When ZrTa₄ [No. 87] is calculated with PBEsol, the DOS within ~0.4 eV of EF is 1.346 states/eV per atom.
We ran r2SCAN on a Cl dopant on a P site (ClP) in wurtzite gallium phosphide (1 in 18) and found that its a is 3.874 angstrom, its lattice constant c is 6.326 angstrom, its average of the 4 shortest interatomic distances from the doping site is 2.653 angstrom and its relative change in mean atomic volume is 1.503 %.
We ran HISS on a (101̄0)-oriented TiIr₃ surface [No. 194] (9.5 Å film) (remark: doubtful: it includes the strain energy of another functional's geometry) and found that its specific surface energy is 3.10 J m-2.
When Nb2FeB2 [P4/mbm] is calculated with LDA, the formation enthalpy is -0.66 eV/atom.
We ran PBEsol on Fe substituting for Cu in Ni3Cu2Ga [P-3m1] (1 in 12) and found that its DOS within ~0.4 eV of EF is 0.555 states/eV per atom, its near-EF spin polarization is -10.63 %, its total spin magnetic moment of the cell is 3.976 μB and its largest single-site spin moment (m_max) is 2.805 μB.
We ran optB88-vdW on Nb₃MoCu₂Al₆ [No. 156] (remark: doubtful: it includes the strain energy of another functional's geometry) and found that its ΔH_mix relative to Nb₂CuAl₃ (P63/mmc) and Mo₂CuAl₃ (P63/mmc) is -10.34 meV/atom.
We ran vdW-DF-cx on the (10-10) surface of MgAu2Ga [P63/mmc] (11.4 Å film) and found that its DOS within ~0.2 eV of EF is 0.341 states/eV per atom.
When a (001)-oriented Zr₄Al surface [No. 87] (4.2 Å film) is calculated with PBEsol, the DOS within ~0.2 eV of EF is 1.256 states/eV per atom.